{"compound": "(101) surface of α-cristobalite SiO2 with 4.9 Q³ silanols/nm²", "system": "band of the antisymmetric C-H stretch of CH3 bonded to N (the lower in wavenumber of 2 such; 6 modes per cell) at the reacting site after the step Ge-O-H* + Hf(NMe2)4 → Ge-O-Hf(NMe2)3* + HNMe2 (earlier: GeCl4 binds at O-H and loses Cl as HCl, then H2O replaces the grafted group's Cl with OH, releasing HCl (three times)), 1.6 nm² cell", "method": "DFT (PBEsol)", "remark": "the product may have lower forms", "mean length of the stretching bonds [Å]": 1.111}